DFT results

r²SCAN run on orthorhombic In4AgPdSr2 (space group Amm2, No. 38) finished: interband ε2 (3 eV) = 12, interband ε2 (5 eV) = 3.8
r²SCAN run on rhombohedral Ag2PtBa (space group R3m, No. 160) finished: interband ε2 (3 eV) = 7.7, interband ε2 (5 eV) = 3.8
r²SCAN run on monoclinic Pt2BaSi2 (space group C2/c, No. 15) finished: interband ε2 (0.5 eV) = 24, interband ε2 (0.75 eV) = 15, interband ε2 (1 eV) = 20, interband ε2 (1.25 eV) = 25, interband ε2 (1.5 eV) = 20, interband ε2 (2 eV) = 15
r²SCAN run on hexagonal TaTiB4 (space group P6/mmm, No. 191) finished: interband ε2 (0.5 eV) = 36, interband ε2 (0.75 eV) = 28, interband ε2 (1 eV) = 25, interband ε2 (1.25 eV) = 21, interband ε2 (1.5 eV) = 18, interband ε2 (2 eV) = 16
r²SCAN run on cubic AlIrMnCr (space group F-43m, No. 216) finished: interband ε2 (0.5 eV) = 9.4, interband ε2 (0.75 eV) = 16, interband ε2 (1 eV) = 17, interband ε2 (1.25 eV) = 14, interband ε2 (1.5 eV) = 16, interband ε2 (2 eV) = 24
r²SCAN run on tetragonal AuCuSrGe2 (space group I-4m2, No. 119) finished: interband ε2 (0.5 eV) = 23, interband ε2 (0.75 eV) = 18, interband ε2 (1 eV) = 11, interband ε2 (1.25 eV) = 9.0, interband ε2 (1.5 eV) = 7.3, interband ε2 (2 eV) = 8.2
r²SCAN run on orthorhombic GaZn5Zr6 (space group Immm, No. 71) finished: interband ε2 (0.5 eV) = 25, interband ε2 (0.75 eV) = 30, interband ε2 (1 eV) = 26, interband ε2 (1.25 eV) = 23, interband ε2 (1.5 eV) = 23, interband ε2 (2 eV) = 29
r²SCAN run on hexagonal GaAuNb4C2 (space group P-6m2, No. 187) finished: interband ε2 (3 eV) = 15, interband ε2 (5 eV) = 11
r²SCAN run on cubic TiRhBa2O6 (space group Fm-3m, No. 225) finished: interband ε2 (3 eV) = 5.7, interband ε2 (5 eV) = 7.9
r²SCAN run on orthorhombic Ir2Mg2B (space group Cmmm, No. 65) finished: interband ε2 (0.5 eV) = 15, interband ε2 (0.75 eV) = 18, interband ε2 (1 eV) = 9.5, interband ε2 (1.25 eV) = 13, interband ε2 (1.5 eV) = 15, interband ε2 (2 eV) = 13
r²SCAN run on Ni5Pt (space group P4/mmm) finished: interband ε2 (3 eV) = 10, interband ε2 (5 eV) = 5.0
r²SCAN run on cubic In2Sc6CO (space group Fm-3m, No. 225) finished: interband ε2 (0.5 eV) = 0.23, interband ε2 (0.75 eV) = 0.87, interband ε2 (1 eV) = 7.8, interband ε2 (1.25 eV) = 16, interband ε2 (1.5 eV) = 19, interband ε2 (2 eV) = 20
r²SCAN run on Hf2Pt9Al (space group P4/mmm) finished: interband ε2 (3 eV) = 23, interband ε2 (5 eV) = 11
r²SCAN run on monoclinic Sn2Ni3Sr (space group C2/m, No. 12) finished: interband ε2 (3 eV) = 7.9, interband ε2 (5 eV) = 7.0
r²SCAN run on rhombohedral Rh4Sc3Y (space group R-3m, No. 166) finished: interband ε2 (0.5 eV) = 83, interband ε2 (0.75 eV) = 48, interband ε2 (1 eV) = 33, interband ε2 (1.25 eV) = 23, interband ε2 (1.5 eV) = 14, interband ε2 (2 eV) = 11
r²SCAN run on YCuPb (space group P63mc) finished: interband ε2 (3 eV) = 13, interband ε2 (5 eV) = 8.8
r²SCAN run on orthorhombic Ga5Co2Ca (space group Immm, No. 71) finished: interband ε2 (0.5 eV) = 70, interband ε2 (0.75 eV) = 46, interband ε2 (1 eV) = 32, interband ε2 (1.25 eV) = 26, interband ε2 (1.5 eV) = 20, interband ε2 (2 eV) = 15
r²SCAN run on tetragonal Ga2MnNb (space group P4/mmm, No. 123) finished: interband ε2 (3 eV) = 15, interband ε2 (5 eV) = 11
r²SCAN run on orthorhombic In5Mg5Sr2 (space group Pmmm, No. 47) finished: interband ε2 (0.5 eV) = 85, interband ε2 (0.75 eV) = 52, interband ε2 (1 eV) = 41, interband ε2 (1.25 eV) = 33, interband ε2 (1.5 eV) = 28, interband ε2 (2 eV) = 18
r²SCAN run on Sc3CoSn (space group P63/mmc) finished: interband ε2 (3 eV) = 18, interband ε2 (5 eV) = 8.5
r²SCAN run on monoclinic Ir2Sr2Ge (space group C2/c, No. 15) finished: interband ε2 (0.5 eV) = 25, interband ε2 (0.75 eV) = 22, interband ε2 (1 eV) = 22, interband ε2 (1.25 eV) = 18, interband ε2 (1.5 eV) = 17, interband ε2 (2 eV) = 15
r²SCAN run on Mg5ZnGa4 (space group P4/mmm) finished: interband ε2 (0.5 eV) = 106, interband ε2 (0.75 eV) = 61, interband ε2 (1 eV) = 25, interband ε2 (1.25 eV) = 12, interband ε2 (1.5 eV) = 6.4, interband ε2 (2 eV) = 3.1
r²SCAN run on hexagonal TiYC2 (space group P63/mmc, No. 194) finished: interband ε2 (0.5 eV) = 11, interband ε2 (0.75 eV) = 8.0, interband ε2 (1 eV) = 6.6, interband ε2 (1.25 eV) = 6.3, interband ε2 (1.5 eV) = 11, interband ε2 (2 eV) = 7.8
r²SCAN run on orthorhombic NbIr2Si (space group Cmcm, No. 63) finished: interband ε2 (0.5 eV) = 18, interband ε2 (0.75 eV) = 22, interband ε2 (1 eV) = 28, interband ε2 (1.25 eV) = 26, interband ε2 (1.5 eV) = 30, interband ε2 (2 eV) = 31
r²SCAN run on trigonal Al3Co4Ti2 (space group P-3m1, No. 164) finished: interband ε2 (3 eV) = 22, interband ε2 (5 eV) = 8.5
r²SCAN run on monoclinic InZn11Au (space group C2/m, No. 12) finished: interband ε2 (0.5 eV) = 164, interband ε2 (0.75 eV) = 120, interband ε2 (1 eV) = 89, interband ε2 (1.25 eV) = 60, interband ε2 (1.5 eV) = 47, interband ε2 (2 eV) = 26
r²SCAN run on rhombohedral Sc8As3PSe4 (space group R-3m, No. 166) finished: interband ε2 (0.5 eV) = 3.0, interband ε2 (0.75 eV) = 4.4, interband ε2 (1 eV) = 6.2, interband ε2 (1.25 eV) = 3.6, interband ε2 (1.5 eV) = 2.8, interband ε2 (2 eV) = 5.1
r²SCAN run on orthorhombic Ni2Fe3 (space group Immm, No. 71) finished: interband ε2 (3 eV) = 16, interband ε2 (5 eV) = 5.6
r²SCAN run on orthorhombic AlPdYb (space group Pnma, No. 62) finished: interband ε2 (0.5 eV) = 76, interband ε2 (0.75 eV) = 71, interband ε2 (1 eV) = 41, interband ε2 (1.25 eV) = 31, interband ε2 (1.5 eV) = 20, interband ε2 (2 eV) = 19
r²SCAN run on tetragonal Ga6InZn (space group P4/mmm, No. 123) finished: interband ε2 (0.5 eV) = 201, interband ε2 (0.75 eV) = 121, interband ε2 (1 eV) = 67, interband ε2 (1.25 eV) = 64, interband ε2 (1.5 eV) = 52, interband ε2 (2 eV) = 16
r²SCAN run on orthorhombic CoHfSc2 (space group Pnma, No. 62) finished: interband ε2 (0.5 eV) = 48, interband ε2 (0.75 eV) = 32, interband ε2 (1 eV) = 30, interband ε2 (1.25 eV) = 27, interband ε2 (1.5 eV) = 27, interband ε2 (2 eV) = 22
r²SCAN run on Mg2Ir3In (space group Cmmm) finished: interband ε2 (0.5 eV) = 36, interband ε2 (0.75 eV) = 12, interband ε2 (1 eV) = 6.1, interband ε2 (1.25 eV) = 5.7, interband ε2 (1.5 eV) = 7.2, interband ε2 (2 eV) = 14